Q: What does r2SCAN meta-GGA give for PdAgGa₂ (P2₁/m, no. 11)?
A: The mass per unit volume is 8.86 g/cc, the formation energy with respect to competing phases is 51 meV/atom, the energy of cohesion is 3.46 eV atom⁻¹ and the total DOS at the Fermi energy is 0.25 per eV per atom.

Q: What does r2SCAN meta-GGA give for Ba₂Mg₃O₅ (Immm, no. 71)?
A: The V/N is 15 Å³/atom.

Task: estimate the r2SCAN meta-GGA result for CrTaN₂ (R3m, no. 160).
Answer: V/N 10 Å³/atom

Q: What does r2SCAN meta-GGA give for Co₂NiB₂ (C2/m, no. 12)?
A: The calculated electronic band gap is 0.0 eV.

Task: estimate the r2SCAN meta-GGA result for V₆NiGe (Pm3̄, no. 200).
Answer: V/N 13 Å³/atom

Q: What does r²SCAN+rVV10 give for BaAgSb (P6̄2m, no. 189) (remark: without spin-orbit coupling)?
A: The calculated electronic band gap is 0.0 eV.

Q: What does r2SCAN meta-GGA give for Al₂BN₃ (P2₁, no. 4)?
A: The V/N is 10 Å³/atom.

Task: estimate the r2SCAN meta-GGA result for MnGaB (Cmcm) (remark: the magnetic order is undecided).
Answer: largest local moment 2.50 Bohr magnetons, saturation magnetic polarisation Js 0.71 T, magnitude of the spin polarization at the Fermi level 4 % and energy of the lowest non-ferromagnetic order relative to the ferromagnetic state 2 meV per magnetic atom

Task: estimate the r²SCAN+rVV10 result for VTe (P4/nmm).
Answer: calculated minimum direct band gap 0.24 eV and calculated energy gap including spin-orbit interaction 0.23 eV

Q: What does r²SCAN+U give for MnInO₂(BO₃) (P4bm, no. 100) (remark: the magnetic order is undecided)?
A: The largest local moment is 2.45 Bohr magnetons, the saturation magnetic polarisation Js is 0.38 T, the magnitude of the spin polarization at the Fermi level is 100 % and the energy of the lowest non-ferromagnetic order relative to the ferromagnetic state is 2 meV per magnetic atom.

Task: estimate the r2SCAN meta-GGA result for the (110) surface of chalcopyrite BeSiN₂.
Answer: IP 6.4 eV

Task: estimate the r2SCAN meta-GGA result for MgNi₃P₂ (C2/m, no. 12).
Answer: V/N 12 Å³/atom

Task: estimate the r²SCAN+U result for AgCu3MnTeO6 (C2).
Answer: E_form -1.0 eV atom⁻¹

Task: estimate the r²SCAN+rVV10 result for Hf₂O₃Se (C2/m, no. 12).
Answer: calculated electronic band gap 2.7 eV

Task: estimate the r²SCAN+rVV10 result for SiAs2Se5 (C2).
Answer: mass per unit volume 3.71 g/cc, formation energy with respect to competing phases 67 meV/atom and energy of cohesion 3.26 eV atom⁻¹

Task: estimate the r2SCAN meta-GGA result for CuHfF₂ (P4̄, no. 81).
Answer: E_form -2.5 eV atom⁻¹

Task: estimate the PET-OMat, harmonic, on a structure that the potential relaxed and DFT didn't result for Ca₇B₂ (P4/mmm, no. 123).
Answer: frequency of the softest zone-centre optic mode with a machine-learning interatomic potential (negative when imaginary) 9 1/cm, MLIP highest zone-center phonon frequency without the non-analytical correction 1283 1/cm, lowest phonon frequency at cell-doubling wavevectors from a machine-learning potential (negative if imaginary) 5 1/cm, largest imaginary phonon frequency from a machine-learning potential (given as negative, 0 if none) 0 1/cm, maximum phonon frequency (machine-learning potential) 1283 1/cm and average phonon frequency from a machine-learning interatomic potential 235 1/cm

Q: What does r²SCAN+rVV10 give for Cu3SF (P-1) (remark: the magnetic order is undecided)?
A: The largest local moment is 0.70 Bohr magnetons, the saturation magnetic polarisation Js is 0.07 T and the magnitude of the spin polarization at the Fermi level is 40 %.

Q: What does r²SCAN+rVV10 give for BiRuO₄ (C2/c, no. 15)?
A: The mass per unit volume is 8.52 g/cc and the energy of cohesion is 4.70 eV atom⁻¹.

Q: What does r²SCAN+rVV10 give for CdAl3Sb5 (P2/c)?
A: The total magnetic moment per atom is 0.0 μB per atom.

Q: What does r2SCAN meta-GGA give for La4Zn5P (P-1)?
A: The E_form is -0.6 eV atom⁻¹.

Q: What does r2SCAN meta-GGA give for Al₃B₂ (Cmmm, no. 65)?
A: The mass per unit volume is 3.05 g/cc, the formation energy with respect to competing phases is 190 meV/atom, the energy of cohesion is 4.48 eV atom⁻¹ and the total DOS at the Fermi energy is 0.26 per eV per atom.

Task: estimate the r²SCAN+rVV10 result for AgBi₂Te₄ (P1̄, no. 2).
Answer: total magnetic moment per atom 0.0 μB per atom

Q: What does r2SCAN meta-GGA give for L21 Co₂ZrAl?
A: The rigidity modulus is 99 GPa and the Young's modulus is 244 GPa.

Task: estimate the r²SCAN+rVV10 result for MnFeSnSe3 (P4/nmm).
Answer: total magnetic moment per atom 0.0 μB per atom

Q: What does r2SCAN meta-GGA give for Sr2CuNiCoFeN4 (P-1)?
A: The E_form is -0.3 eV atom⁻¹.

Q: What does r²SCAN+U give for Ga2MoO6 (P-1)?
A: The V/N is 11 Å³/atom.

Q: What does r2SCAN meta-GGA give for Fe9BeAl17 (I4mm)?
A: The E_form is -0.2 eV atom⁻¹.

Task: estimate the r2SCAN meta-GGA result for Mg2ZrO3 (R-3).
Answer: V/N 11 Å³/atom

Q: What does r²SCAN+rVV10 give for BaZrSe2S (Pnma)?
A: The E_form is -2.0 eV atom⁻¹.

Q: What does r²SCAN+rVV10 give for the (100) surface of Sr₃Sn₂S₇ (Pbam, no. 55)?
A: The IP is 5.9 eV.

Q: What does HSE06 hybrid DFT give for SrCdHf₂O₆ (Pmc2₁, no. 26)?
A: The calculated electronic band gap is 4.6 eV.